First-principles data

The IDB* inversion domain boundary on (101̄0) in zinc(II) oxide (P6₃mc) (in-plane biaxial strain of −2% (negative = compressive), periodic array with 32 Å spacing) was studied in r2SCAN (remark: not checked against measurements; a shift away from the gap comes only from the repetition), where its computed narrowing of the energy gap E_g equals 0.014 eV, its VBM shift relative to the perfect crystal equals 0.023 eV and its conduction-band-edge shift with respect to the defect-free crystal, ΔE_CBM equals 0.008 eV.
Within LAK on r²SCAN geometries, an In atom (neighbours O at 2.05, 2.09, 2.09 and 2.15 Å; H at 1.85 Å; nearest metal Ga at 2.91 Å; 1.85 Å from the defect) at interstitial H (charge 0; as H on metal; nearest metals In at 1.8 Å, Ga at 3.0 Å, Ga at 3.6 Å, Zn at 3.6 Å and Zn at 4.3 Å) in low-density amorphous InGaZnO₄ (4.75 g/cm³) (remark: a learned potential made the glass; the structure isn't a minimum in HSE06; the isotropic part lacks core polarization; this form is never the stable one in HSE06) is found to have a ¹¹⁵In Fermi contact hyperfine coupling of -894 MHz, a principal value of A(¹¹⁵In) with the smallest magnitude of -865 MHz, a ¹¹⁵In A-tensor principal value (middle by absolute value) of -888 MHz and a largest-magnitude principal value of the ¹¹⁵In hyperfine tensor of -928 MHz.
the gas-phase reaction Si(CH3)3(N(CH3)2) + cyclo[OSiH2OSiH2OSiH2OSiH2] → Si(CH3)3(OSiH2OSiH2OSiH2OSiH2N(CH3)2) (second reactant: a molecular model of a siloxane ring of four Si; surface modeled: silica) was studied in ωB97M-V//ωB97X-D3(BJ), where its Eckart tunneling correction factor for the highest transition state at 100 °C equals 1, its Eckart tunneling correction factor for the highest transition state at 200 °C equals 1, its Eckart tunneling correction factor for the highest transition state at 300 °C equals 1 and its Eckart tunneling correction factor for the highest transition state at 400 °C equals 1.
the gas-phase reaction Ni(EtCp)2 → NiH(EtCp) + cyclo[C(CHCH3)CHCHCHCH] was studied in PBE0-D3(BJ) (remark: not checked against measurements), where its ΔH_298K of reaction equals 262.9 kJ mol⁻¹ and its entropy change on reaction at a temperature of 298 K and a pressure of 1 bar equals 200 J/(mol K).
Dicarbonyl(cyclopentadienyl)(ethyl)ruthenium adsorbed on a full inhibitor layer of acetic acid (bound by AcOH + NH2* → C2H3O2* + NH3; 4.3 per nm²), less one molecule per cell, on a-Si₃N₄ slab terminated by NH₂ (4.3 nm⁻²) and NH (4.3 nm⁻²) (1.16 nm² surface unit cell) was studied in transition-state theory on ωB97M-V//r²SCAN+rVV10 (remark: not checked against measurements; one patch of a glass that a learned potential made; the slab has a lower form; with estimated vibrations), where its Arrhenius activation energy for molecular desorption (250 °C) equals 0.83 eV, its decadic logarithm of the molecular desorption rate constant in s⁻¹ at 150 °C equals 8.1, its decadic logarithm of the molecular desorption rate constant in s⁻¹ at 250 °C equals 10.0 and its decadic logarithm of the molecular desorption rate constant in s⁻¹ at 350 °C equals 11.2.
Within r²SCAN ΔSCF on r²SCAN+rVV10 geometries, an O atom (bonded to H and O) of intact adsorbed H2O2 on Si(100)-p(2×2) (clean, buckled dimers) (coverage = 0.85/nm2) (remark: not checked against measurements; at best metastable, as a reacted form is lower) is found to have an initial-state part of the O 1s shift (relative to O bonded to H and O in gaseous H2O2) of 1.48 eV.
Within transition-state theory on HSE06-D3(BJ)//r²SCAN+rVV10, MoO2Cl2 adsorbed on a full inhibitor layer of (3-aminopropyl)triethoxysilane (bound by APTES + H* → SiC7H18NO2* + C2H6O; 1.4 per nm²) on amorphous SiO₂ surface bearing 4.1 OH groups per nm² (10 Pa gas pressure, 1.45 nm² cell) (remark: not checked against measurements; one patch of a glass that a learned potential made; the slab has a lower form; with estimated vibrations) is found to have a log10 θ_eq of the intact molecule at 400 °C, neglecting reactions of -6.7.
SiF(CH₃)₃ adsorbed on the W(110) surface was studied in detailed balance with unit sticking on rev-vdW-DF2 (remark: this method missed its lab check on binding energies), where its log₁₀ of the desorption rate coefficient in s⁻¹ at 200 °C equals 10.8, its log₁₀ of the desorption rate coefficient in s⁻¹ at 300 °C equals 11.6 and its log₁₀ of the desorption rate coefficient in s⁻¹ at 400 °C equals 12.2.
An O atom (bonded to 2 In and 2 Ga; to 2 In and 1 Ga without the defect; 3.79 Å from the defect) at interstitial H (charge -1; as a hydroxyl; nearest metals Ga at 2.3 Å, Ga at 2.5 Å, In at 2.7 Å, Ga at 2.9 Å and In at 3.1 Å) in amorphous In-Ga-O with In:Ga = 1:2 was studied in HSE06 on r²SCAN geometries (remark: such values missed their lab check; a learned potential made the glass; metals trap two of the electrons, and in HSE06 such forms are almost never as stable as charge +1), where its oxygen-17 quadrupolar coupling C_Q equals 1.79 MHz.
the gas-phase dissociative electron attachment e⁻ + Si(NMe2)2(NEtMe) → Si(NMe2)2 + NEtMe⁻ was studied in ωB97M-V//ωB97X-D3(BJ) (remark: not checked against measurements), where its thermodynamic energy threshold E_thr at 0 K equals 1.29 eV.
Within r²SCAN+rVV10, MoO2Cl2 adsorbed on a full inhibitor layer of benzaldehyde (bound by benzaldehyde → C7H5O* + ½ H2; 2.0 per nm²) on clean Mo(110) (1.54 nm² surface unit cell) (remark: not checked against measurements) is found to have a molecular E_ads, negative for exothermic adsorption of -2.73 eV.
Within ωB97X-D3(BJ), gaseous GeF2Cl⁻ (singlet, anion of: chlorodifluorogermyl radical) is found to have a mode 1 harmonic frequency (6 modes sorted low to high) of 160 cm^-1, a mode 2 harmonic frequency (6 modes sorted low to high) of 186 cm^-1, a mode 3 harmonic frequency (6 modes sorted low to high) of 252 cm^-1, a mode 4 harmonic frequency (6 modes sorted low to high) of 300 cm^-1, a mode 5 harmonic frequency (6 modes sorted low to high) of 555 cm^-1 and a mode 6 harmonic frequency (6 modes sorted low to high) of 588 cm^-1.
a free-standing (110) slab of polar orthorhombic (Pca21) HfO₂ with 8 cation layers (c as the polar axis, 3 O removed from each side per 36 Å² cell, 2 F added for every O removed) was studied in r²SCAN+rVV10 (remark: not checked against measurements; it may have no barrier to the lower form; only metastable), where its mean bond length in cation plane 1 from each surface, averaged over both sides equals 2.045 angstrom, its mean bond length in cation plane 2 from each surface, averaged over both sides equals 2.131 angstrom, its mean bond length in cation plane 3 from each surface, averaged over both sides equals 2.130 angstrom and its mean bond length in cation plane 4 from each surface, averaged over both sides equals 2.123 angstrom.
Within r²SCAN-D4/SMD//B3LYP-D4 with 12 explicit outer waters, the reaction of [Zn(C₂H₈N₂)(H₂O)₄]²⁺ with C₂H₈N₂ in water to give [Zn(C₂H₈N₂)₂(H₂O)₂]²⁺ and 2 H₂O (ligand, in any protonation state: ethylenediamine) (remark: the same calculation in ωB97M-V/SMD missed its lab check; the method's mean absolute error on like measurements is 1.9 log units; a structure keeps a stray imaginary mode) is found to have a log10 of the stability constant at 25 °C of 5.9.
Within transition-state theory on rev-vdW-DF2//r²SCAN+rVV10, the reaction AlMe3 → C3H8Al* + H* (by C-H scission; AlMe3 = trimethylaluminium) at a full inhibitor layer of aniline (bound by aniline → C6H6N* + ½ H2; 1.9 per nm²) on clean Ru(0001) (10 Pa gas pressure, 1.57 nm² cell) (remark: not checked against measurements; an unconfirmed saddle; other bonds change too; with estimated vibrations) is found to have an Arrhenius E_a of the reaction from the adsorbed state at 250 °C of 0.34 eV, a log10 of the rate constant from the adsorbed state in s⁻¹ at 250 °C of 9.8, a log10 of the reverse rate constant in s⁻¹ at 250 °C of 6.7 and a log10 of the reactive sticking probability at 250 °C of 0.0.
gaseous MoMe6 (name: hexamethylmolybdenum) was studied in binary-encounter-Bethe (BEB) theory on Hartree-Fock orbitals with an ωB97M-V threshold (remark: not checked against measurements; Hartree-Fock's electronic state may differ from DFT's), where its maximum total ionisation cross section by electron impact equals 23.5 Å² and its electron energy at the peak of the ionisation cross section equals 72 eV.